Simulation summary

OsSi [Pm-3m], Cu substituting for Os, 1 in 16
functional: r2SCAN+SOC
electronic DOS in a window of about ±0.4 eV centered on the Fermi energy: 0.199 states/eV per atom

Si₈Ta₂TiV [C2, no. 5], neutral missing Si atom (Va_Si) (next to 2 Si, 2 Ti and 2 V), cell size N_atoms = 36
functional: MGGAC
electronic DOS in a window of about ±0.4 eV centered on the Fermi energy: 0.370 states/eV per atom

BW₂ [I4/mcm, no. 140], Zr substituting for W (ZrW), 1 of 16 replaced
functional: DFT-PBEsol
electronic DOS in a window of about ±0.4 eV centered on the Fermi energy: 0.516 states/eV per atom

AuPd₂Zn₃ [P4/mmm, no. 123], neutral Pd-on-Au antisite defect (PdAu), cell size N_atoms = 24
functional: DFT-HSE06
electronic DOS in a window of about ±0.4 eV centered on the Fermi energy: 0.247 states/eV per atom

NiSb₃Ti₅ [P6₃/mcm, no. 193]
functional: DFT (LDA)
electronic DOS in a window of about ±0.4 eV centered on the Fermi energy: 0.839 states/eV per atom

ε-FeSi-type NiSi, Co substituting for Ni (CoNi), doped with 6.25% cobalt
functional: MVS
electronic DOS in a window of about ±0.4 eV centered on the Fermi energy: 0.308 states/eV per atom

AlC₂HfNb₂ [P6₃/mmc, no. 194], Cr substituting for Nb (CrNb), doped with 25% chromium
functional: DFT-PBEsol
electronic DOS in a window of about ±0.4 eV centered on the Fermi energy: 0.425 states/eV per atom
spin polarisation near the Fermi level: 16.41 %
total magnetic moment per cell: 1.157 μ_B
maximum spin magnetic moment on a single atom: 1.123 μ_B

LaY2Ag3 [P4/mmm]
functional: DFT-r2SCAN
electronic DOS in a window of about ±0.4 eV centered on the Fermi energy: 0.802 states/eV per atom

HfSb2 [Pnnm]
functional: r2SCAN+SOC
electronic DOS in a window of about ±0.4 eV centered on the Fermi energy: 0.264 states/eV per atom

HfZr2NbZn8 [Cm], neutral Hf-on-Zn antisite (site 3 of 4), 36-atom cell
functional: r2SCAN+rVV10
electronic DOS in a window of about ±0.4 eV centered on the Fermi energy: 0.802 states/eV per atom

Nb2WTiC4 [R3m], neutral Ti-on-W antisite, 32-atom cell
functional: DFT-r2SCAN
electronic DOS in a window of about ±0.4 eV centered on the Fermi energy: 0.310 states/eV per atom

AlAu [Pnma, no. 62], Tl substituting for Al (TlAl), doped with 6.25% thallium
functional: r2SCAN+SOC
electronic DOS in a window of about ±0.4 eV centered on the Fermi energy: 0.238 states/eV per atom

B₃CHf₂ [Imm2, no. 44]
functional: DFT-PBEsol
electronic DOS in a window of about ±0.4 eV centered on the Fermi energy: 0.274 states/eV per atom

Al₉Cu₄Ni₂ [P-3m1, no. 164], Zn substituting for Cu (ZnCu) (next to 8 Al and 3 Ni), 1 of 12 replaced
functional: r2SCAN+rVV10+SOC
electronic DOS in a window of about ±0.4 eV centered on the Fermi energy: 0.219 states/eV per atom

C15 Co₂Ti [Fd-3m, no. 227]
functional: DFT-r2SCAN
remark: doubtful
electronic DOS in a window of about ±0.4 eV centered on the Fermi energy: 1.092 states/eV per atom
spin polarisation near the Fermi level: -30.78 %
maximum spin magnetic moment on a single atom: 1.481 μ_B

CoNi₇ [P-6m2, no. 187], Cu substituting for Ni (CuNi) (site 1 of 3), 1 of 21 replaced
functional: DFT (LDA)
electronic DOS in a window of about ±0.4 eV centered on the Fermi energy: 1.531 states/eV per atom
spin polarisation near the Fermi level: -63.05 %
total magnetic moment per cell: 16.77 μ_B
maximum spin magnetic moment on a single atom: 1.666 μ_B

hexagonal Si₂Y, Ag substituting for Y (AgY), 1 of 8 replaced
functional: rMS-RPBEl
electronic DOS in a window of about ±0.4 eV centered on the Fermi energy: 0.467 states/eV per atom

As₂MgPd₇Sb₂ [C2/m, no. 12]
functional: r2SCAN+rVV10+SOC
electronic DOS in a window of about ±0.4 eV centered on the Fermi energy: 0.428 states/eV per atom

Bi₂FeMgO₆ [R3, no. 146], Sn substituting for Bi (SnBi) (site 2 of 2), 1 of 8 replaced
functional: DFT-PBEsol
electronic DOS in a window of about ±0.4 eV centered on the Fermi energy: 0.283 states/eV per atom
spin polarisation near the Fermi level: -89.10 %
total magnetic moment per cell: 11 μ_B
maximum spin magnetic moment on a single atom: 3.785 μ_B

AgAlScZn [F-43m, no. 216], Sn substituting for Al (SnAl), 1 of 8 replaced
functional: DFT-PBEsol
electronic DOS in a window of about ±0.4 eV centered on the Fermi energy: 0.342 states/eV per atom

Y3IrCuNiAl3 [P-6]
functional: AM05
electronic DOS in a window of about ±0.4 eV centered on the Fermi energy: 0.770 states/eV per atom
energy of mixing ΔE_mix (reference states: Y₃IrNi₂Al₃ and Y₃IrCu₂Al₃, both in space group P-62m): -3.359 meV/atom

Ag₃Cu₃Sc₄ [Amm2, no. 38]
functional: WC
electronic DOS in a window of about ±0.4 eV centered on the Fermi energy: 0.687 states/eV per atom

Ag₃Co₃Cu₂ [R3m, no. 160], Mn substituting for Cu (MnCu) (next to 6 Co and 6 Cu), doped with 12.5% manganese
functional: r2SCAN+rVV10
electronic DOS in a window of about ±0.4 eV centered on the Fermi energy: 0.547 states/eV per atom
spin polarisation near the Fermi level: -51.83 %
total magnetic moment per cell: 26.47 μ_B
maximum spin magnetic moment on a single atom: 3.748 μ_B

Cu₃In₄Ni₅ [P3m1, no. 156], Au substituting for Cu (AuCu) (next to 5 In and 9 Ni), 1 of 9 replaced
functional: DFT-r2SCAN
electronic DOS in a window of about ±0.4 eV centered on the Fermi energy: 0.542 states/eV per atom

NbMoCr3C2 [Cm]
functional: DFT-PBEsol
electronic DOS in a window of about ±0.4 eV centered on the Fermi energy: 0.681 states/eV per atom
Voigt–Reuss–Hill shear modulus: 139.3 GPa
VRH-averaged elastic modulus E: 363.2 GPa
largest normal-mode wavenumber at the simulation cell's Brillouin-zone center: 607.0 cm^-1
energy of mixing ΔE_mix (reference states: Mo₂Cr₃C₂ and Nb₂Cr₃C₂, both in space group C2/m): 4.195 meV/atom
ν_VRH: 0.303

Au₂SnSr₂ [C2/m, no. 12]
functional: DFT-HSE06
electronic DOS in a window of about ±0.4 eV centered on the Fermi energy: 0.228 states/eV per atom

AgCuIn₄ [Fmmm, no. 69], Pd substituting for Cu (PdCu), 1 of 4 replaced
functional: DFT-HSE06
electronic DOS in a window of about ±0.4 eV centered on the Fermi energy: 0.330 states/eV per atom

Fe₂Ni₇Pt₅ [P4/mmm, no. 123], Zn substituting for Ni (ZnNi) (site 3 of 4), doped with 14.3% zinc
functional: DFT-HSE06
electronic DOS in a window of about ±0.4 eV centered on the Fermi energy: 0.343 states/eV per atom
spin polarisation near the Fermi level: -34.62 %
total magnetic moment per cell: 13.89 μ_B
maximum spin magnetic moment on a single atom: 3.425 μ_B

C₈Hf₃NbTa₄ [P2/m, no. 10], B substituting for C (BC) (next to 3 Hf, 1 Nb and 2 Ta), 1 of 16 replaced
functional: DFT-PBEsol
electronic DOS in a window of about ±0.4 eV centered on the Fermi energy: 0.269 states/eV per atom

As₃La₂Pd₄Te [C222, no. 21], Pb substituting for As (PbAs) (5-fold site), 1 of 9 replaced
functional: r2SCAN-L
electronic DOS in a window of about ±0.4 eV centered on the Fermi energy: 0.451 states/eV per atom

PSi₂Te₃Y₆ [C2/m, no. 12]
functional: HISS
electronic DOS in a window of about ±0.4 eV centered on the Fermi energy: 0.192 states/eV per atom

Hf₂LaPd₉ [P4/mmm, no. 123], neutral La-on-Pd antisite defect (LaPd) (site 3 of 4), cell size N_atoms = 24
functional: DFT-r2SCAN
electronic DOS in a window of about ±0.4 eV centered on the Fermi energy: 0.394 states/eV per atom